Calculated properties

* LiYNpS4 [Imma], 237Np Mössbauer spectrum: r²SCAN+rVV10 Np Mössbauer shift δ (w.r.t. NpAl2) -4 mm/s
* ordered W0.25Mo0.75 [Fm-3m]: r2SCAN meta-GGA intensity reflection coefficient at 450 nm 60 %, intensity reflection coefficient at 550 nm 56 %, intensity reflection coefficient at 633 nm 59 %, intensity reflection coefficient at 650 nm 60 %
* Y3AlO [Pm-3m]: r2SCAN meta-GGA atomic volume 21.0 A^3/atom
* ScMo2 [Fd-3m]: r2SCAN meta-GGA interband contribution to ε2 at 0.5 eV 99, interband contribution to ε2 at 0.75 eV 66, interband contribution to ε2 at 1 eV 36, interband contribution to ε2 at 1.25 eV 30, interband contribution to ε2 at 1.5 eV 35, interband contribution to ε2 at 2 eV 35
* LaIrSi [P4/nmm]: r²SCAN shifted to the HSE06 gap n(0) 5.51, electronic part of the relative permittivity (εel) 30.4, refractive index at 589 nm 3.13, long-wavelength birefringence 0.354, optical anisotropy Δn (589 nm) 0.785, direct optical absorption onset E_onset at 1 μm⁻¹ 0.65 eV
* BaAgAu2Zn [I-4m2]: r2SCAN meta-GGA unscreened Drude plasma frequency ħω_p 4.95 eV, lowest plasmon excitation energy 7.50 eV, quasi-static Q_LSPR (−ε1/ε2) at 633 nm 0.79, solar absorptance at zero transmittance 34 %, visible light transmission (VLT) through a 10 nm film 36 %, width of the photon-energy range with hyperbolic dispersion 0.00 eV
* Ca2RuZn2 [Immm]: r2SCAN meta-GGA ⟨q_Bader⟩(Ca) 1.34 e, ⟨q_Bader⟩(Ru) -1.45 e, ⟨q_Bader⟩(Zn) -0.61 e
* Tl5AcS4 [C2/m]: r²SCAN+rVV10 atomic volume 30.0 A^3/atom
* Y3Zn7Ga4 [C2/m]: r2SCAN meta-GGA mean Bader basin volume V_Bader of Y 15.9 Å^3, mean Bader basin volume V_Bader of Zn 17.1 Å^3, mean Bader basin volume V_Bader of Ga 20.1 Å^3
* La3Ga2AlO9 [P-3m1]: r²SCAN shifted to the HSE06 gap n(0) 2.08, electronic part of the relative permittivity (εel) 4.31, refractive index at 589 nm 2.12, long-wavelength birefringence 0.000, optical anisotropy Δn (589 nm) 0.000, reciprocal dispersive power 39
* BaCoGe [C2/m]: r2SCAN meta-GGA (ρλ)_max (worst transport axis) 244 ×10⁻¹⁶ Ω m²
* BaAg2Si2 [I4/mmm]: r2SCAN meta-GGA atomic volume 21.8 A^3/atom
* KTl2YCl6 [P21/c]: r²SCAN+rVV10 mh* (7° from a*) 2.1 m_e, mh* (∥ b) 4.5 m_e, hole effective mass at 7° from the c axis 11 m_e
* Rb2SrCeBr8 [P2/m]: r²SCAN+rVV10 calculated min. direct gap 0.78 eV
* GeSb2Te4 [R3m]: HSE06 hybrid DFT calculated min. direct gap 0.43 eV, calculated Eg (with SOC) 0.00 eV
* C14H7ClN4O5 [P-1]: r²SCAN+rVV10 CBM effective mass 9.30 m_e
* Sc2MgRh5B2 [P4/mbm]: r2SCAN meta-GGA electric field gradient (EFG) Vzz at scandium nuclei 2.31 ×10²¹ V/m², EFG asymmetry (Sc) 0.46, absolute value of the nuclear quadrupole coupling constant of scandium 12.3 MHz, highest-frequency Sc NQR line 2.58 MHz, electric field gradient (EFG) Vzz at magnesium nuclei 0.18 ×10²¹ V/m², EFG asymmetry (Mg) 0.00
* Rb3NdDy2S6 [C2/m]: r²SCAN+rVV10 electron density-of-states effective mass 1.3 m_e, effective density of states in the conduction band at 300 K 3.9e+19 cm⁻³, energy difference between the first and second conduction bands 0.39 eV, mh* 0.89 m_e, m*_DOS,h 1.8 m_e, hole effective density of states (Nv) at 300 K 5.9e+19 cm⁻³
* CsTlSn2F6 [Amm2]: r²SCAN+rVV10 closest Sn–F contact distance 2.04 Å, closest Tl–F contact distance 2.75 Å, closest Cs–F contact distance 2.90 Å
* Cs3Tl3SrBr8 [R-3m]: r²SCAN+rVV10 shifted to the HSE06 gap n(E ⊥ c) at 589 nm 1.84, n (E ∥ c, λ = 589 nm) 1.83
* C12H10N4O6 [C2/c]: r²SCAN+rVV10 shifted to the HSE06 gap n(0) 1.87, electronic part of the relative permittivity (εel) 3.51, refractive index at 589 nm 1.98, long-wavelength birefringence 0.452, optical anisotropy Δn (589 nm) 0.529, reciprocal dispersive power 8.6
* AuSbF6 [Fm-3m]: r2SCAN meta-GGA CBM effective mass 0.51 m_e
* TmRuGe [Pnma]: r2SCAN meta-GGA elastic tensor component C44 55.3 GPa, elastic tensor component C55 45.8 GPa, elastic tensor component C66 67.0 GPa
* CePu4Co3 [P4/mbm]: r2SCAN meta-GGA 5d-projected local density of states at the Fermi level per eV per cerium atom 0.34, 4f-projected local density of states at the Fermi level per eV per cerium atom 0.59, 6d-projected local density of states at the Fermi level per eV per plutonium atom 0.40, 5f-projected local density of states at the Fermi level per eV per plutonium atom 1.07, 3d-projected local density of states at the Fermi level per eV per cobalt atom 0.49
* Ba2PrPaO6 [P21/c]: r2SCAN meta-GGA closest Pa–O contact distance 2.18 Å, closest Pr–O contact distance 2.40 Å, closest Ba–O contact distance 2.67 Å
* BeCrSnF6 [P1]: r²SCAN+U+rVV10 ⟨q_Bader⟩(Be) 1.78 e, ⟨q_Bader⟩(Cr) 1.61 e, ⟨q_Bader⟩(Sn) 1.65 e, ⟨q_Bader⟩(F) -0.84 e
* DyCuS2 [Pnma]: r2SCAN meta-GGA conduction-band effective mass along b 0.33 m_e, electron effective mass me* along the c direction 2.9 m_e, electron effective mass along a 3.7 m_e
* CaAl2S4 [Pnma]: r2SCAN meta-GGA bulk/shear modulus ratio 2.11, compressional wave velocity 6.41 km/s, transverse wave speed cT 3.46 km/s, average speed of sound 3.86 km/s, Debye temperature TD 413 K, minimum phonon thermal conductivity 0.96 W m⁻¹ K⁻¹
* Tl2MgNpS4 [P2/m]: HSE06 hybrid DFT calculated min. direct gap 2.00 eV
* UPuCl6 [R-3]: r²SCAN+U formation enthalpy -2.31 eV/atom
* Mg8RhIn5 [I-4]: r2SCAN meta-GGA mean Bader basin volume V_Bader of Mg 8.3 Å^3, mean Bader basin volume V_Bader of Rh 50.3 Å^3, mean Bader basin volume V_Bader of In 40.4 Å^3
* Ca4Ti3O10 [I4/mmm]: r2SCAN meta-GGA calculated density 3.83 g/cm³